monoclinic AlCu4Li in C2/m, +2% uniaxial strain along [001]; vdW-DF2; atomic volume: 13.6 Å³/atom